Simulation summary

Crystal & Symmetry & System & Method & Average outward relaxation of the first-neighbor shell around the defect [Å] & Maximum host-atom displacement Δr$_{max}$ [Å] \\
\hline
Hf1 Pt1 S6 Zr1 & #156 & neutral vacancy on the S sublattice (site 6 of 6), calculated in a cell of 36 atoms & r2SCAN+D3(BJ) & 0.051 & 0.051 \\